[r2SCAN on HSE06 geometries] diamond cubic silicon (Fd-3m, No. 227), Au-In pair (AuSi–InSi), charge +1, spin 1/2, about Cs symmetry, nucleus: Au with 3 Si at 2.40 to 2.43 Å and 1 In at 2.73 Å, part of the defect, 2.4 Å from the atom with the most spin (remark: transition-metal guests' couplings missed their lab check): ¹⁹⁷Au isotropic hyperfine coupling constant = -38.4 MHz, dipolar part T of the ¹⁹⁷Au hyperfine coupling (A∥ = a_iso + 2T) = 14.0 MHz
[PBEsol on HSE06 geometries] wurtzite gallium nitride, Au at an interstitial site (Au_i), charge +2, spin 1/2, about Cs symmetry, nucleus: Au with 2 N at 1.90 to 2.08 Å and 2 Ga at 2.33 to 2.42 Å, part of the defect, 1.9 Å from the atom with the most spin (remark: transition-metal guests' couplings missed their lab check; the orbital term is left out, and may be large): ¹⁹⁷Au isotropic hyperfine coupling constant = -54.2 MHz, dipolar part T of the ¹⁹⁷Au hyperfine coupling (A∥ = a_iso + 2T) = -6.11 MHz